Simulation summary

We ran r²SCAN on an O atom (bonded to 3 Ga; 2.80 Å from the defect) at an O vacancy holding two H (charge +2; as one H on metal and a hydroxyl; the missing O was bonded to 3 Ga; nearest metals Ga at 1.8 Å, Ga at 1.9 Å, Ga at 2.4 Å, Ga at 3.1 Å and Ga at 3.5 Å) in amorphous Ga2O3 (remark: such values missed their lab check; a learned potential made the glass) and found that its electric quadrupole coupling constant C_Q of the O-17 nucleus is 4.88 MHz and its EFG asymmetry parameter η is 0.35. We ran HSE06 on r2SCAN geometries on an O atom (bonded to 4 In at 2.12 to 2.35 Å) in amorphous In-Zn-O with In:Zn = 5:1 (defect-free, quenched sample 2) (remark: such values missed their lab check; a learned potential made the glass) and found that its electric quadrupole coupling constant C_Q of the O-17 nucleus is 2.71 MHz.